DFT results

Task: estimate the r2SCAN result for orthorhombic BaLaAg3 in #63.
Answer: D(EF) 0.62 per eV per atom